Simulation summary

formula & space group & case & method & result \\
\hline
V$_4$CrC$_4$ & I4/m & - & DFT-r2SCAN & formation energy -0.5 eV/atom \\
KNa$_2$Pb$_3$Mg$_3$In$_3$Se$_{12}$ & P2/m & (120) face & DFT-r2SCAN & surface energy 0.4 J m⁻² \\